Computed values

Compound; System; Method; Remark; Stable charge with the Fermi level at the VBM of amorphous HfO2 [e]; Stable charge with the Fermi level at the CBM of amorphous HfO2 [e]
interstitial H near the interface of amorphous HfO2 on amorphous SiO2; 2.3 Å into the amorphous SiO2 from interface 2, bonded to 1 O at charge +1, bonded to 1 Si at charge -1; r²SCAN; "one site in one model; shallow levels aren't counted; its depth differs with its charge"; 1; -1
an O vacancy near the interface of amorphous HfO2 on amorphous Al2O3; 0.3 Å into the amorphous Al2O3 from interface 2, at a site bonded to 1 Al + 2 Hf; TASK; "one site in one model; shallow levels aren't counted; the defect moves or rebonds away from this site; a lower structure may be missing"; 2; 0.00